Computed values

NH$_4$At (P$\bar{4}$3m, cubic), (110) surface, 12.3 Å slab; DFT (PBEsol); CBM depth below vacuum 2.5 eV
InGa$_2$B$_2$P$_5$ (R3m, rhombohedral), (11$\bar{2}$0) surface, 3.6 Å slab; DFT (LDA); CBM depth below vacuum 4.2 eV
Pb$_4$SnS$_5$ (I4/m, tetragonal), (110) surface, 6.6 Å slab; HISS; CBM depth below vacuum 3.0 eV
CuSiAsS (R3m), (11-20) surface, 9.4 Å film; DFT (LDA); CBM depth below vacuum 5.0 eV